Simulation summary

When ScSbO4 (space group I41md) (temperature: 300) is calculated with DFT (r2SCAN), the lattice thermal conductivity along the c axis at 300 K (BTE, r2SCAN) is 22.07 W/(m·K).

When aluminum iridium oxide (Al2IrO6) (space group P42/mnm) is calculated with DFT (r2SCAN), the volumetric mass density is 6.67 g/cm3, the E_hull (compound itself excluded from the hull) is 42 meV/atom, the cohesive energy is 5.62 eV/atom and the DOS(EF) is 0.13 per eV per atom.

We ran DFT (r2SCAN) on lithium copper zinc silicide (Li4CuZnSi2) (space group I-42d) and found that its reflectance difference between polarizations at 633 nm is 0 points, its ⟨ε2^inter⟩ (λ = 800–2500 nm) is 9.3, its average 700–1350 nm optical absorption per particle volume for a small spherical nanoparticle in water is 22.4 μm² per μm³ and its average 400–700 nm optical absorption per particle volume for a small spherical nanoparticle in water is 4.3 μm² per μm³.

We ran the RPA on two polymorphs (on r2SCAN's orbitals) on rock-salt ScSe (space group Fm-3m) and found that its ΔE_RPA (this structure minus the other) is 29 meV/atom.